Computed values

According to DFT-r2SCAN, a free-standing (100) slab, 1.1 nm thick, of cubic Mo (Im3̄m) (7 atomic layers thick, top surface covered by an ordered nitrogen overlayer at 10.1 atoms nm⁻², T = 300 K, current ∥ [001], from atomic-sphere projections) (remark: magnetic here, unlike the bulk, perhaps spuriously; another spin state competes) has a ballistic conductance projected onto the N adsorbate, normalized to the total of 2.0 %, a relative contribution of atomic layer 1 from the top to the ballistic conductance of 23.6 %, a relative contribution of atomic layer 2 from the top to the ballistic conductance of 7.8 %, a relative contribution of atomic layer 3 from the top to the ballistic conductance of 11.3 %, a relative contribution of atomic layer 4 from the top to the ballistic conductance of 6.9 % and a relative contribution of atomic layer 5 from the top to the ballistic conductance of 13.0 %.

According to DFT-r2SCAN, a free-standing (110) slab, 3.05 nm thick, of cubic NiSi₂ (Fm3̄m) (decomposed using atomic-sphere projections, conduction along [11̄0] at 300 K, film of 16 atomic planes) has a fraction of the ballistic conductance carried by layer 1 from the top (Ni/Si) of 7.2 %, a fraction of the ballistic conductance carried by layer 2 from the top (Ni/Si) of 5.1 %, a fraction of the ballistic conductance carried by layer 3 from the top (Ni/Si) of 4.8 %, a fraction of the ballistic conductance carried by layer 4 from the top (Ni/Si) of 5.6 %, a fraction of the ballistic conductance carried by layer 5 from the top (Ni/Si) of 6.8 % and a fraction of the ballistic conductance carried by layer 6 from the top (Ni/Si) of 6.9 %.

According to DFT-r2SCAN, a free-standing (110) slab, 1.48 nm thick, of cubic IrAl (Pm3̄m) (decomposed using atomic-sphere projections, conduction along [001] at 300 K, film of 7 atomic planes) has a fraction of the ballistic conductance carried by layer 1 from the top (Al/Ir) of 22.0 %, a fraction of the ballistic conductance carried by layer 2 from the top (Al/Ir) of 14.3 %, a fraction of the ballistic conductance carried by layer 3 from the top (Al/Ir) of 9.9 % and a fraction of the ballistic conductance carried by layer 4 from the top (Al/Ir) of 7.7 %.

According to DFT-r2SCAN, a free-standing (001) slab, 2.28 nm thick, of tetragonal TaP (I4₁md) (16-atomic-layer slab with different top and bottom surfaces, top terminated by Ta, at 300 K, in-plane transport along the better-conducting <100> direction, site-projected within atomic spheres) (remark: magnetic here, unlike the bulk, perhaps spuriously; functionals differ widely on its moments) has a layer-resolved ballistic conductance fraction (layer 7 from the top, Ta plane) of 4.9 %, a layer-resolved ballistic conductance fraction (layer 8 from the top, P plane) of 0.5 %, a layer-resolved ballistic conductance fraction (layer 9 from the top, Ta plane) of 4.9 %, a layer-resolved ballistic conductance fraction (layer 10 from the top, P plane) of 0.6 %, a layer-resolved ballistic conductance fraction (layer 11 from the top, Ta plane) of 5.1 % and a layer-resolved ballistic conductance fraction (layer 12 from the top, P plane) of 1.4 %.

According to DFT-r2SCAN, a free-standing (001) slab, 1.18 nm thick, of tetragonal NbAs (I4₁md) (thickness: 8 atomic layers, faces: nonequivalent, top termination: Nb, top-face adsorbate: N (ordered, 8.3 atoms/nm²), T: 300 K, current: in-plane <100> axis of lower conductance, projection: atomic spheres) has a ballistic conductance projected onto the N adsorbate, normalized to the total of 8.5 %, a layer-resolved ballistic conductance fraction (layer 1 from the top, Nb plane) of 14.9 %, a layer-resolved ballistic conductance fraction (layer 2 from the top, As plane) of 6.6 %, a layer-resolved ballistic conductance fraction (layer 3 from the top, Nb plane) of 21.7 %, a layer-resolved ballistic conductance fraction (layer 4 from the top, As plane) of 2.9 % and a layer-resolved ballistic conductance fraction (layer 5 from the top, Nb plane) of 16.4 %.

According to DFT-r2SCAN, a free-standing (100) slab, 1.14 nm thick, of cubic Rh (Fm3̄m) (decomposed using atomic-sphere projections, conduction along [011] at 300 K, film of 6 atomic planes) has a relative contribution of atomic layer 1 from the top to the ballistic conductance of 17.9 %, a relative contribution of atomic layer 2 from the top to the ballistic conductance of 17.1 % and a relative contribution of atomic layer 3 from the top to the ballistic conductance of 14.9 %.

At the DFT-r2SCAN level, a free-standing 2.97 nm thick (111) film of CoSi2 (Fm-3m) (29 atomic layers, both faces Si-terminated and cut 1.53 Å above the next Si layer, 300 K, current along [10-1], by projection on atomic spheres) shows a layer-resolved ballistic conductance fraction (layer 7 from the top, Si plane) of 1.1 %, a layer-resolved ballistic conductance fraction (layer 8 from the top, Si plane) of 1.2 %, a layer-resolved ballistic conductance fraction (layer 9 from the top, Co plane) of 8.7 %, a layer-resolved ballistic conductance fraction (layer 10 from the top, Si plane) of 1.1 %, a layer-resolved ballistic conductance fraction (layer 11 from the top, Si plane) of 1.2 % and a layer-resolved ballistic conductance fraction (layer 12 from the top, Co plane) of 8.6 %.

At the DFT-r2SCAN level, a free-standing (111) slab, 0.74 nm thick, of cubic NiAl (Pm3̄m) (9 atomic layers, Al-terminated on both sides, ordered H adlayer of 7.1 atoms/nm² on the top surface, T = 300 K, transport along [101̄], projected onto atomic spheres) shows a ballistic conductance projected onto the H adsorbate, normalized to the total of 0.4 %, a layer-resolved ballistic conductance fraction (layer 1 from the top, Al plane) of 3.5 %, a layer-resolved ballistic conductance fraction (layer 2 from the top, Ni plane) of 17.2 %, a layer-resolved ballistic conductance fraction (layer 3 from the top, Al plane) of 2.8 %, a layer-resolved ballistic conductance fraction (layer 4 from the top, Ni plane) of 28.8 % and a layer-resolved ballistic conductance fraction (layer 5 from the top, Al plane) of 1.5 %.

At the DFT-r2SCAN level, a free-standing (100) slab, 0.44 nm thick, of cubic CoSi (P2₁3) (slab of 8 atomic layers ending in Co/Si on each side, both truncated 0.87 Å above the next Co/Si plane, 300 K, current flow along the in-plane <100> axis of higher conductance, resolved by atomic-sphere projection) (remark: the relaxation wasn't fully converged; magnetic here, unlike the bulk, perhaps spuriously; functionals differ widely on its moments) shows a layer-resolved ballistic conductance fraction (layer 7 from the top, Si plane) of 2.5 % and a layer-resolved ballistic conductance fraction (layer 8 from the top, Co plane) of 18.4 %.

According to DFT-r2SCAN, a free-standing 0.87 nm thick (111) film of TiSi2 (Fddd) (with a the shortest axis and c the longest, 14 atomic layers, both faces Si-terminated and cut 0.28 Å above the next Si layer, 300 K, current along [1-10], by projection on atomic spheres) (remark: partly reconstructed from the ideal cut) has a layer-resolved ballistic conductance fraction (layer 1 from the top, Si plane) of 3.1 %, a layer-resolved ballistic conductance fraction (layer 2 from the top, Si plane) of 4.1 %, a layer-resolved ballistic conductance fraction (layer 3 from the top, Si plane) of 3.3 %, a layer-resolved ballistic conductance fraction (layer 4 from the top, Ti plane) of 17.8 %, a layer-resolved ballistic conductance fraction (layer 5 from the top, Ti plane) of 18.0 % and a layer-resolved ballistic conductance fraction (layer 6 from the top, Si plane) of 1.8 %.

According to DFT-r2SCAN, a free-standing (111) slab, 3.01 nm thick, of cubic RhAl (Pm3̄m) (35 atomic layers thick, Al-terminated top and bottom, current in the [101̄] direction at 300 K, site-projected within atomic spheres) has a layer-resolved ballistic conductance fraction (layer 7 from the top, Al plane) of 0.5 %, a layer-resolved ballistic conductance fraction (layer 8 from the top, Rh plane) of 4.5 %, a layer-resolved ballistic conductance fraction (layer 9 from the top, Al plane) of 0.4 %, a layer-resolved ballistic conductance fraction (layer 10 from the top, Rh plane) of 4.6 %, a layer-resolved ballistic conductance fraction (layer 11 from the top, Al plane) of 0.4 % and a layer-resolved ballistic conductance fraction (layer 12 from the top, Rh plane) of 4.9 %.

According to DFT-r2SCAN, a free-standing (110) slab, 1.14 nm thick, of cubic Cu (Fm3̄m) (decomposed using atomic-sphere projections, conduction along [11̄0] at 300 K, film of 9 atomic planes) has a relative contribution of atomic layer 1 from the top to the ballistic conductance of 10.7 %, a relative contribution of atomic layer 2 from the top to the ballistic conductance of 11.4 %, a relative contribution of atomic layer 3 from the top to the ballistic conductance of 11.3 %, a relative contribution of atomic layer 4 from the top to the ballistic conductance of 10.6 % and a relative contribution of atomic layer 5 from the top to the ballistic conductance of 12.0 %.

According to DFT-r2SCAN, an unsupported Ø 0.79 nm nanowire with [100] axial orientation, made of cubic Mo₃Al (Pm3̄n) (periodic Al₄Mo₁₂ cell of 16 atoms, current parallel to the wire at 300 K, weighted by atomic-sphere projections) (remark: magnetic here, unlike the bulk, perhaps spuriously; another spin state competes) has a fraction of the ballistic conductance carried by undercoordinated atoms of 89.0 %.

At the DFT-r2SCAN level, a free-standing 2.35 nm thick (10-10) film of Ru (P63/mmc) (20 atomic layers, both faces Ru-terminated and cut 0.78 Å above the next layer, 300 K, current along [1-210], by projection on atomic spheres) (remark: magnetic here, unlike the bulk, perhaps spuriously; functionals differ widely on its moments) shows a relative contribution of atomic layer 7 from the top to the ballistic conductance of 4.3 %, a relative contribution of atomic layer 8 from the top to the ballistic conductance of 4.1 %, a relative contribution of atomic layer 9 from the top to the ballistic conductance of 4.4 % and a relative contribution of atomic layer 10 from the top to the ballistic conductance of 4.5 %.

At the DFT-r2SCAN level, a free-standing (110) slab, 2.83 nm thick, of tetragonal CuAl₂ (I4/mcm) (27 atomic layers, Al termination top and bottom, bulk-truncated d12(Al–Cu) = 0.77 Å, 300 K, I ∥ [001], site-projected within atomic spheres) shows a layer-resolved ballistic conductance fraction (layer 1 from the top, Al plane) of 1.6 %, a layer-resolved ballistic conductance fraction (layer 2 from the top, Cu plane) of 8.6 %, a layer-resolved ballistic conductance fraction (layer 3 from the top, Al plane) of 1.8 %, a layer-resolved ballistic conductance fraction (layer 4 from the top, Al plane) of 3.3 %, a layer-resolved ballistic conductance fraction (layer 5 from the top, Al plane) of 1.9 % and a layer-resolved ballistic conductance fraction (layer 6 from the top, Cu plane) of 8.1 %.

At the DFT-r2SCAN level, a free-standing (0001) slab, 1.88 nm thick, of hexagonal TaN (P6̄m2) (13 atomic layers thick, Ta-terminated top and bottom, current in the [112̄0] direction at 300 K, site-projected within atomic spheres) (remark: magnetic here, unlike the bulk, perhaps spuriously; functionals differ widely on its moments; another spin state competes) shows a layer-resolved ballistic conductance fraction (layer 1 from the top, Ta plane) of 41.1 %, a layer-resolved ballistic conductance fraction (layer 2 from the top, N plane) of 1.3 %, a layer-resolved ballistic conductance fraction (layer 3 from the top, Ta plane) of 4.1 %, a layer-resolved ballistic conductance fraction (layer 4 from the top, N plane) of 0.2 %, a layer-resolved ballistic conductance fraction (layer 5 from the top, Ta plane) of 2.2 % and a layer-resolved ballistic conductance fraction (layer 6 from the top, N plane) of 0.2 %.

According to DFT-r2SCAN, a free-standing (112̄0) slab, 0.65 nm thick, of hexagonal Pd₂Si (P6̄2m) (10 atomic layers, unlike faces with the top one Pd-terminated and cut 0.44 Å above the next Pd layer, 300 K, current along [0001], by projection on atomic spheres) has a layer-resolved ballistic conductance fraction (layer 7 from the top, Pd plane) of 12.4 %, a layer-resolved ballistic conductance fraction (layer 8 from the top, Pd plane) of 9.0 %, a layer-resolved ballistic conductance fraction (layer 9 from the top, Si plane) of 8.2 % and a layer-resolved ballistic conductance fraction (layer 10 from the top, Pd plane) of 12.1 %.

At the DFT-r2SCAN level, a free-standing 0.77 nm thick (100) film of Ir (Fm-3m) (4 atomic layers, with 6.7 N atoms/nm² adsorbed in an ordered layer on the top face, 300 K, current along [011], by projection on atomic spheres) shows a ballistic conductance projected onto the N adsorbate, normalized to the total of 1.5 %, a relative contribution of atomic layer 1 from the top to the ballistic conductance of 20.3 %, a relative contribution of atomic layer 2 from the top to the ballistic conductance of 23.6 %, a relative contribution of atomic layer 3 from the top to the ballistic conductance of 25.1 % and a relative contribution of atomic layer 4 from the top to the ballistic conductance of 29.5 %.

At the DFT-r2SCAN level, a free-standing (100) slab, 0.77 nm thick, of orthorhombic NiSi (Pnma) (12 atomic layers thick, terminated on each side by Si 0.87 Å above the next Ni plane before relaxation, ordered top-side F adsorption at 5.4×10¹⁴ atoms/cm², [010] transport at 300 K, resolved by projection onto atom-centered spheres) shows a ballistic conductance projected onto the F adsorbate, normalized to the total of 0.7 %, a layer-resolved ballistic conductance fraction (layer 1 from the top, Si plane) of 2.3 %, a layer-resolved ballistic conductance fraction (layer 2 from the top, Ni plane) of 16.9 %, a layer-resolved ballistic conductance fraction (layer 3 from the top, Ni plane) of 10.3 %, a layer-resolved ballistic conductance fraction (layer 4 from the top, Si plane) of 2.8 % and a layer-resolved ballistic conductance fraction (layer 5 from the top, Si plane) of 3.0 %.

At the DFT-r2SCAN level, a free-standing (0001) slab, 3.02 nm thick, of hexagonal MoP (P6̄m2) (19 atomic layers thick, P-terminated top and bottom, current in the [112̄0] direction at 300 K, site-projected within atomic spheres) shows a layer-resolved ballistic conductance fraction (layer 7 from the top, P plane) of 0.4 %, a layer-resolved ballistic conductance fraction (layer 8 from the top, Mo plane) of 10.1 %, a layer-resolved ballistic conductance fraction (layer 9 from the top, P plane) of 0.5 % and a layer-resolved ballistic conductance fraction (layer 10 from the top, Mo plane) of 10.3 %.

At the DFT-r2SCAN level, a free-standing (001) slab, 1.17 nm thick, of tetragonal MoSi₂ (I4/mmm) (9 atomic layers thick, terminated on each side by Si 1.29 Å above the next Mo plane before relaxation, ordered top-side H adsorption at 9.7×10¹⁴ atoms/cm², [010] transport at 300 K, resolved by projection onto atom-centered spheres) shows a layer-resolved ballistic conductance fraction (layer 6 from the top, Si plane) of 1.0 %, a layer-resolved ballistic conductance fraction (layer 7 from the top, Si plane) of 0.7 %, a layer-resolved ballistic conductance fraction (layer 8 from the top, Mo plane) of 24.2 % and a layer-resolved ballistic conductance fraction (layer 9 from the top, Si plane) of 7.9 %.

At the DFT-r2SCAN level, an unsupported Ø 0.77 nm nanowire with [111] axial orientation, made of cubic Ag (Fm3̄m) (19 atoms/cell, 300 K, I ∥ wire axis, site-projected within atomic spheres) shows a fraction of the ballistic conductance carried by undercoordinated atoms of 94.0 %.

According to DFT-PBEsol, a free-standing 1.2 nm thick (110) film of CoAl (Pm-3m) (6 atomic layers, with 8.9 F atoms/nm² adsorbed in an ordered layer on the top face, 300 K, current along [001], by projection on atomic spheres) has a fraction of the ballistic conductance carried by layer 6 from the top (Al/Co) of 28.1 %.

According to DFT-r2SCAN, a free-standing 0.85 nm diameter [100] nanowire of TiAl (P4/mmm) (indices of the four-atom cell, 14 atoms per repeat, as Al7Ti7, 300 K, current along the wire, by projection on atomic spheres) (remark: magnetic here, unlike the bulk, perhaps spuriously) has a fraction of the ballistic conductance carried by undercoordinated atoms of 84.0 %.